| crystal | space group | functional | result |
|---|---|---|---|
| TiNbCuAu | P4mm | r2SCAN | density of states at the Fermi energy including spin-orbit interaction 0.58 per eV per atom |
| Ce3RhPt2InPb2 | Amm2 | r2SCAN | Drude plasma frequency 2.15 eV; rms Fermi velocity ⟨v_F²⟩^(1/2) 1.96 ×10⁵ m/s; figure of merit ρ_0λ 26.9 ×10⁻¹⁶ Ω m²; ħω_p,min 1.57 eV; plasma frequency along the direction where it is highest 2.92 eV; ρλ product along the best axis 14.1 ×10⁻¹⁶ Ω m² |
| CaAuBr4 | P2_1/c | r2SCAN+rVV10 shifted to the HSE06 gap | computed optical absorption onset relative to E_g 0.01 eV; direct absorption onset at α = 10 μm⁻¹ 1.42 eV; direct optical absorption coefficient α at λ = 589 nm 0.00 per μm; maximum theoretical PV efficiency for a 0.5-micrometer-thick absorber (direct absorption only) 20.4 % |
| Ta4FeB | P4/mcc | r2SCAN | DOS at E_F 0.49 per eV per atom |